Calculated properties

* O-doped wurtzite Al0.75Sc0.25N with O on 6.25% of anion sites and charge-compensating vacancies on 2.08% of cation sites, (0001) film, +3% biaxial strain, Al35Sc12N45O3 SQS cell, homogeneous polarization switching via the h-BN-like structure: LDA P_sp (half the switching charge along c) 91.1 μC cm⁻²